formula & case & theory & remark & result \\
\hline
SiGe (F-43m) with Sn on 3.12% of the Ge sites (7.3×10²⁰ cm⁻³) & ordered alloy, periodic array of neutral dopants, at the undoped r2SCAN lattice, no spin-orbit coupling & r²SCAN & not checked against measurements & CBM-referenced L-valley energy of the dopant-free host 0.421 eV; L-valley energy relative to the conduction band edge (doped minus undoped) 0.019 eV \\
GaAs:Te (F-43m, [Te] = 1.4×10²¹ cm⁻³, 6.25% of the As sublattice) & periodic array of neutral dopants, at the undoped r2SCAN lattice, no spin-orbit coupling & LAK on r²SCAN geometries & not checked against measurements & CBM-referenced L-valley energy of the dopant-free host 0.276 eV; L-valley energy relative to the conduction band edge (doped minus undoped) -0.031 eV \\
boron-doped SiGe (F-43m) with a dopant concentration of 7.3×10²⁰ atoms/cm³ (3.12% of the silicon replaced) & ordered alloy, periodic array of neutral dopants, at the undoped r2SCAN lattice, no spin-orbit coupling & HSE06 on r²SCAN geometries & not checked against measurements & CBM-referenced L-valley energy of the dopant-free host 0.427 eV; L-valley energy relative to the conduction band edge (doped minus undoped) -0.026 eV \\
indium-doped SiGe (F-43m) with a dopant concentration of 8.7×10²⁰ atoms/cm³ (3.7% of the silicon replaced) & ordered alloy, periodic array of neutral dopants, at the undoped r2SCAN lattice, no spin-orbit coupling & HSE06 on r²SCAN geometries & not checked against measurements & CBM-referenced L-valley energy of the dopant-free host 0.430 eV; L-valley energy relative to the conduction band edge (doped minus undoped) 0.009 eV \\
SiGe:Tl (F-43m, [Tl] = 1.5×10²¹ cm⁻³, 6.25% of the Ge sublattice) & ordered alloy, periodic array of neutral dopants, at the undoped r2SCAN lattice, no spin-orbit coupling & TASK on r²SCAN geometries & not checked against measurements & CBM-referenced L-valley energy of the dopant-free host 0.541 eV; L-valley energy relative to the conduction band edge (doped minus undoped) 0.042 eV \\
phosphorus-doped SiGe (F-43m) with a dopant concentration of 2.2×10²⁰ atoms/cm³ (0.926% of the germanium replaced) & ordered alloy, periodic array of neutral dopants, at the undoped r2SCAN lattice, no spin-orbit coupling & LAK on r²SCAN geometries & not checked against measurements & CBM-referenced L-valley energy of the dopant-free host 0.451 eV \\
GaAs:Be (F-43m, [Be] = 1.4×10²¹ cm⁻³, 6.25% of the Ga sublattice) & periodic array of neutral dopants, at the undoped r2SCAN lattice, no spin-orbit coupling & r²SCAN & not checked against measurements & CBM-referenced L-valley energy of the dopant-free host 0.411 eV; L-valley energy relative to the conduction band edge (doped minus undoped) -0.050 eV \\
beryllium-doped GaAs (F-43m) with a dopant concentration of 8.1×10²⁰ atoms/cm³ (3.7% of the gallium replaced) & periodic array of neutral dopants, at the undoped r2SCAN lattice, no spin-orbit coupling & LAK on r²SCAN geometries & not checked against measurements & CBM-referenced L-valley energy of the dopant-free host 0.272 eV; L-valley energy relative to the conduction band edge (doped minus undoped) -0.007 eV \\
SiGe (F-43m) with B on 6.25% of the Ge sites (1.5×10²¹ cm⁻³) & ordered alloy, periodic array of neutral dopants, at the undoped r2SCAN lattice, no spin-orbit coupling & r²SCAN & not checked against measurements & CBM-referenced L-valley energy of the dopant-free host 0.421 eV; L-valley energy relative to the conduction band edge (doped minus undoped) -0.015 eV \\
SiGe (F-43m) with Tl on 1.56% of the Ge sites (3.7×10²⁰ cm⁻³) & ordered alloy, periodic array of neutral dopants, at the undoped r2SCAN lattice, no spin-orbit coupling & r²SCAN & not checked against measurements & CBM-referenced L-valley energy of the dopant-free host 0.421 eV; L-valley energy relative to the conduction band edge (doped minus undoped) -0.005 eV \\
thallium-doped SiGe (F-43m) with a dopant concentration of 7.3×10²⁰ atoms/cm³ (3.12% of the silicon replaced) & ordered alloy, periodic array of neutral dopants, at the undoped r2SCAN lattice, no spin-orbit coupling & r²SCAN & not checked against measurements & CBM-referenced L-valley energy of the dopant-free host 0.421 eV; L-valley energy relative to the conduction band edge (doped minus undoped) 0.011 eV \\
antimony-doped SiGe (F-43m) with a dopant concentration of 7.3×10²⁰ atoms/cm³ (3.12% of the germanium replaced) & ordered alloy, periodic array of neutral dopants, at the undoped r2SCAN lattice, no spin-orbit coupling & r²SCAN & not checked against measurements & CBM-referenced L-valley energy of the dopant-free host 0.421 eV; L-valley energy relative to the conduction band edge (doped minus undoped) 0.013 eV \\
SiGe (F-43m) with In on 0.926% of the Ge sites (2.2×10²⁰ cm⁻³) & ordered alloy, periodic array of neutral dopants, at the undoped r2SCAN lattice, no spin-orbit coupling & LAK on r²SCAN geometries & not checked against measurements & CBM-referenced L-valley energy of the dopant-free host 0.450 eV; L-valley energy relative to the conduction band edge (doped minus undoped) 0.002 eV \\
SiGe (F-43m) with Ga on 1.56% of the Ge sites (3.7×10²⁰ cm⁻³) & ordered alloy, periodic array of neutral dopants, at the undoped r2SCAN lattice, no spin-orbit coupling & LAK on r²SCAN geometries & not checked against measurements & CBM-referenced L-valley energy of the dopant-free host 0.451 eV; L-valley energy relative to the conduction band edge (doped minus undoped) -0.002 eV \\
SiGe:Sn (F-43m, [Sn] = 1.5×10²¹ cm⁻³, 6.25% of the Si sublattice) & ordered alloy, periodic array of neutral dopants, at the undoped r2SCAN lattice, no spin-orbit coupling & r²SCAN & not checked against measurements & CBM-referenced L-valley energy of the dopant-free host 0.421 eV; L-valley energy relative to the conduction band edge (doped minus undoped) 0.038 eV \\
GaAs:O (F-43m, [O] = 1.4×10²¹ cm⁻³, 6.25% of the As sublattice) & periodic array of neutral dopants, at the undoped r2SCAN lattice, no spin-orbit coupling & TASK on r²SCAN geometries & not checked against measurements; its carriers are neither clearly free nor bound & CBM-referenced L-valley energy of the dopant-free host 0.340 eV \\